m-HfO2, Cr on the Hf site (CrHf), charge state -1, 3 unpaired electrons, free-carrier scattering neglected, defect concentration 1 × 10²⁰ cm⁻³, T = 300 K, RTA | PBEsol (partly with r2SCAN force constants) + T-matrix and Boltzmann transport (remark: the same calculation in r2SCAN missed its lab check on dopants that give free carriers; the defect's scattering is probably a little low; leaves out scattering by the defect's spin or reorientation; the host's anharmonic force constants fit less well than usual) | vibrational frequency below which modes carry 50% of the phonon heat flux: 2.2 THz | phonon mean free path (MFP) at which cumulative κ reaches 50% of the total: 43 nm
Si3N4/Al0.25Ga0.75N system (polar Al0.25Ga0.75N orientations), N atom (bonded to 4 Si at 1.78 to 1.95 Å; 3.5 Å from the defect's centre; 3.5 Å into the amorphous Si3N4 from the interface at the metal face (0001) of Al0.25Ga0.75N) at an N vacancy (charge +3; 5.3 Å into the amorphous Si3N4 from the interface at the N face (000-1) of Al0.25Ga0.75N) in a stack | r2SCAN ΔSCF on HSE06 geometries (remark: atoms' shifts narrowly missed their lab check; one small model of the interface; includes a wider rearrangement of the stack; atoms move off their sites; includes this model's interface dipole) | N 1s binding energy minus its average over interior sites of the Al0.25Ga0.75N without the defect: 2.47 eV
AlAs in F-43m, No. 216, S_As at the Al core of the 30° Shockley partial dislocation, Burgers vector 1/6⟨112⟩, line along ⟨110⟩, glide plane (111), core structure: glide set, with its core atoms paired along the line, one defect per 16.1 Å of line | r2SCAN meta-GGA (remark: this method missed its lab check in Si; includes the potential of a charged line, which depends on the cell) | binding energy to the dislocation (positive = attractive) at a Fermi level 0.69 eV above the VBM: 0.53 eV | binding energy to the dislocation (positive = attractive) at a Fermi level 1.4 eV above the VBM: 0.53 eV
interstitial Mg in amorphous Ta39Al14N47, starting positions at the largest voids, after relaxation, mean over sites | r2SCAN meta-GGA (remark: this method missed its lab check; a learned potential made the glass; single hops understate the barrier to diffusion) | lowest hopping barrier (single jump): 1.45 eV | saddle-point solution energy of the lowest-barrier hop vs. bulk Mg: 2.21 eV